DFT results

MoSSe, Cl substituting for Se in a sheet, 12.5% Cl | LDA | E$_{vac}$ − E$_{CBM}$: 4.30 eV
HfSeTe, freestanding sheet | WC | density of states within about 0.4 eV of the Fermi energy: 0.210 states/eV per atom
Ag$_{5}$Pb$_{2}$O$_{6}$ [P$\bar{3}$1m, No. 162], Na$_{Ag}$ defect (3-fold site), 1 in every 10 substituted | rev-vdW-DF2 | density of states within about 0.4 eV of the Fermi energy: 0.109 states/eV per atom
AlB2-type ZrB$_{2}$ [P6/mmm, No. 191], V$_{Zr}$[0] defect, 24-atom supercell, B-rich conditions | LDA (remark: doubtful: it includes the strain energy of another functional's geometry) | formation enthalpy: 3.34 eV
Heusler LiPd2Ge [Fm-3m], neutral Pd vacancy, 32-atom cell | r2SCAN | average outward displacement of the defect's nearest neighbors: -0.165 Å | largest displacement magnitude among host-lattice atoms: 0.350 Å
Si$_{2}$CGe [R3m, No. 160], Si$_{Ge}$[0] defect, supercell size: 28 atoms | PBE | density of states within about 0.4 eV of the Fermi energy: 0.212 states/eV per atom
ordered HfSSe$_{0.5}$Te$_{0.5}$ [P3m1, No. 156], Te$_{i}$[0] defect, supercell size: 24 atoms | LDA | density of states within about 0.4 eV of the Fermi energy: 0.176 states/eV per atom
ordered In$_{0.5}$Ga$_{0.5}$P [P3m1, No. 156] | PET-MAD-S 1.6 (machine-learned potential) | heat of formation: -0.40 eV atom⁻¹
ZrSnS2Se2 [Pm], sheet, 1 layer | LDA | cleaving energy: 0.20 J/m²
Mo$_{4}$FeCoB$_{4}$ [P4/m, No. 83] | SevenNet-l3i5 (machine-learned potential) | heat of formation: -0.42 eV atom⁻¹
LiAl, (110) film, about 11 Å thick | PBEsol | density of states within about 0.2 eV of the Fermi energy: 0.241 states/eV per atom
ordered WGe$_{0.5}$Si$_{1.5}$(110) [P4mm, No. 99], film 6.9 angstroms in thickness | rev-vdW-DF2 | work function: 4.58 eV